HSE gives the Nb–vacancy complex (Nb_Hf–Vac_O) in m-HfO2 (O site, CN = 4 (Hf), d_avg = 2.20 Å, M = 0 μB (q = +1), 1 μB (q = 0)) a mass-weighted displacement ΔQ between the charge states (+1/0) of 1.81 amu^½ Å and a largest displacement of an atom between the charge states (+1/0) of 0.11 Å. r2SCAN+rVV10 on rescaled r2SCAN geometries gives the N–vacancy complex in Cu (Fm-3m, no. 225) (vacancies in thermal equilibrium, NH3 and H2 partial pressures of 1 bar each, neglecting compound formation) (remark: not checked against measurements) a log10 of the solubility in N atoms per host atom (100 °C) of -44.1, a log10 of the solubility in N atoms per host atom (400 °C) of -23.5 and a log10 of the solubility in N atoms per host atom (800 °C) of -13.7.